Simulation summary

Task: estimate the LDA result for BeSnSi2As4 [I-4].
Answer: D(E) averaged from about 0.2 eV below to about 0.2 eV above E_F 0.519 states/eV per atom